A C atom (in a molecule with no bond to the surface; bonded to 2 H, C and Si) of intact adsorbed Si(nPr)(OMe)3 on amorphous SiO2 with 4.1 OH per nm² (coverage 0.69 per nm²) was studied in r2SCAN+rVV10 (remark: one small patch, and a learned potential made the glass; the surface is metastable, as it has a lower form), where its smallest bonded C–H distance equals 1.09 Å, its longest C-H bond distance equals 1.10 Å, its carbon–carbon bond length equals 1.53 Å, its d(C–Si) equals 1.84 Å and its perpendicular height above the outermost heavy atom of the adsorbate-free substrate equals -0.8 Å.

A C atom (in C7H9; bonded to 2 H and 2 C) of the adsorbed product of the step Ru(EtCp)2 → Ru(EtCp)* + EtCp* on Ru(0001)-(2×2) with 0.25 ML of O in hcp sites (coverage = 0.99/nm2) was studied in r2SCAN+rVV10 (remark: the product may have lower forms), where its smallest bonded C–H distance equals 1.09 Å, its longest C-H bond distance equals 1.11 Å, its minimum C–C bond length equals 1.50 Å, its upper end of the C–C bond-length range equals 1.53 Å and its perpendicular height above the outermost heavy atom of the adsorbate-free substrate equals 1.7 Å.

A C atom (in C6H18HfN3O3; bonded to 3 H and N; one of 5 alike) of the adsorbed product of the step O-Hf(NMe2)3* + O3 → O-Hf(NMe2)2(NMeCH2-OOOH)* (earlier: Hf(NMe2)4 binds at O-H and loses NMe2 as HNMe2) on hydroxylated monoclinic HfO2(-111) surface (2.3 terminal OH/nm², 2.3 bridging OH/nm²) (coverage = 0.76/nm2) was studied in r2SCAN+rVV10 (remark: the product may have lower forms), where its smallest bonded C–H distance equals 1.08 Å, its longest C-H bond distance equals 1.10 Å, its d(C–N) equals 1.47 Å and its perpendicular height above the outermost heavy atom of the adsorbate-free substrate equals 1.7 Å.